Formula	Symmetry	System	Theory	Nearest-neighbour distance dNN of Ta (neighbour: P), charge -1 [Å]	Distance of the Ta atom from the lattice site, charge -1 [Å]
zinc-blende GaP	F-43m	Ta on Ga's site	hybrid DFT (HSE06)	2.40	0.09